Simulation summary

Hf2ZrS6 (P-3m1), +3% shear strain between [11-20] and [1-100] by PBE+D3(BJ) (remark: doubtful) -> electron effective mass m* 0.55 m_0
InGaS3 (C2/m), -1% biaxial strain in the (100) plane by PBE -> electron effective mass m* 0.13 m_0
NaLaTi2S6 (Amm2, orthorhombic) by PBE (remark: doubtful: the gap is so narrow that the bands may be inverted) -> electron effective mass m* 0.70 m_0
MgZn3O4 (P3m1), at 9 GPa by PBEsol -> electron effective mass m* 0.22 m_0